Calculated properties

compound	symmetry	theory	plasma frequency [eV]	rms Fermi velocity [×10⁵ m/s]	resistivity times mean free path [×10⁻¹⁶ Ω m²]	lowest plasma frequency [eV]	highest plasma frequency [eV]	resistivity times mean free path along best axis [×10⁻¹⁶ Ω m²]
Ag3Cu2Se4	P-1	r2SCAN	2.61	3.08	24.6	2.13	3.00	19.5
Cu2MgPd	P4/mmm	r2SCAN	6.29	10.2	13.2	4.98	6.85	11.4